Computed values

| Formula | Symmetry | Method | Result |
|---|---|---|---|
| Pt2AlO6 | Pnnm | HSE06 | calculated band gap 0.00 eV |
| Ti2PdIn | P4/mmm | r2SCAN | Ti-3d N(EF) per eV per Ti atom 0.73; Pd-4d N(EF) per eV per Pd atom 0.21; In-5s N(EF) per eV per In atom 0.017; In-5p N(EF) per eV per In atom 0.11 |